First-principles data

PBE gives hafnium zirconate in P212121 (remark: doubtful: it includes the strain energy of another functional's geometry) a HfO2–ZrO2 mixing energy (Pbca endmembers as reference) of -0.872 meV/atom. PBEsol predicts that HfZr7O16 in P1 has a HfO2–ZrO2 mixing energy (Pbca endmembers as reference) of 0.383 meV/atom.